[r2SCAN] Mn₄Al₃ (space group C2/m, #12), (100) surface: surface energy γ = 1.44 J m-2
[r2SCAN] FeB-type TiB, (101) surface: surface energy γ = 3.04 J m-2
[r2SCAN] Ag₂MgSnS₄ (space group P-42m, #111), (001) surface (remark: may be polar): surface energy γ = 1.10 J m-2
[r2SCAN] BaAg₃F₆ (space group Cmmm, #65), (021) surface: surface energy γ = 0.22 J m-2
[r2SCAN+rVV10] Hg₂P₂O₇·2H₂O (space group P-1, #2), (110) surface: surface energy γ = 0.44 J m-2
[r2SCAN] Mg₂CdTe₃ (space group Cc, #9), (101) surface: surface energy γ = 0.35 J m-2
[r2SCAN] Cu₈Ag (space group I4/mmm, #139), (110) surface: surface energy γ = 1.48 J m-2
[r2SCAN] AgAu (space group R-3m, #166), (10-11) surface: surface energy γ = 1.04 J m-2
[r2SCAN+rVV10] NaCuS2 (space group P21/c), (010) surface: surface energy γ = 0.51 J m-2
[r2SCAN] Au₃AsSe₄ (space group Pmn2₁, #31), (011) surface: surface energy γ = 0.09 J m-2
[r2SCAN+rVV10] ZrCl4 (space group P2/c), (20-1) surface: surface energy γ = 0.20 J m-2
[r2SCAN] Rh2InSi (space group Pmmn), (012) surface: surface energy γ = 1.48 J m-2
[r2SCAN] zinc blende MnTe, (100) surface: surface energy γ = 0.42 J m-2
[r2SCAN] TaMo₇ (space group Immm, #71), (105) surface: surface energy γ = 3.28 J m-2
[r2SCAN] SrPdIn₃ (space group I4mm, #107), (100) surface: surface energy γ = 0.78 J m-2
[r2SCAN] Sc3Ag4Al4 (space group Immm), (112) surface: surface energy γ = 1.31 J m-2
[r2SCAN] TiV2C2 (space group Immm), (001) surface: surface energy γ = 3.04 J m-2
[r2SCAN] Co₂AlGe (space group Fm-3m, #225), (111) surface: surface energy γ = 1.85 J m-2
[r2SCAN] PbAs₂O₆ (space group P-31m, #162), (11-22) surface: surface energy γ = 0.56 J m-2
[r2SCAN] Ho2Th (space group Immm), (001) surface: surface energy γ = 1.05 J m-2
[r2SCAN+rVV10] Sr2(NO3)(OH)3 (space group P-62m), (21-31) surface: surface energy γ = 0.74 J m-2
[r2SCAN] Hf₂Zr₆Pd₃Ag (space group P4/mmm, #123), (001) surface: surface energy γ = 1.38 J m-2
[r2SCAN] cubic perovskite SrSnO₃, (100) surface: surface energy γ = 1.26 J m-2
[r2SCAN] Zn₂Si₂AsP₃ (space group C2, #5), (11-1) surface: surface energy γ = 0.92 J m-2